Ta2WMoC4 [Amm2] by DFT-r2SCAN -> volume 11 Å³/atom
ordered TiS0.5Se1.5 [Pm] by r²SCAN+D3(BJ) -> mean distance from the Ti site to its 6 nearest neighbours 2.513 Å
hexagonal ZnTiO3 by MS2 (remark: doubtful: it includes the strain energy of another functional's geometry) -> energy of formation -2.4 eV/atom; vs measured: formation enthalpy = -309.1 kcal/mol, or -2.681 eV/atom (298 K)
WVSiGe3 [Amm2] by DFT-r2SCAN -> density 9.267 g/cm³, mean distance to the nearest neighbour 2.630 Å, lattice constant a 4.610 Å, lattice constant b 4.624 Å, lattice constant c 8.083 Å, mean distance from the V site to its 10 nearest neighbours 2.670 Å
CaCuB [P-6m2] by r²SCAN+rVV10 -> energy of formation 0.1 eV/atom
TiAgCl6 [P-1] by DFT-HSE06 (remark: doubtful: it relaxed to a cell whose proportions differ from the given one's by over 8%) -> volume 29 Å³/atom
Sc2N [P63mc], +1.2% biaxial strain in the (11-20) plane by DFT-HSE06 -> lowest optical phonon at the zone centre (negative if imaginary) 59.41 cm⁻¹
Ta2TiNb3 [R-3m], at the lattice parameters of Ta2Nb3V by DFT-PBEsol -> density of states within about 0.2 eV of the Fermi level 1.181 states/eV per atom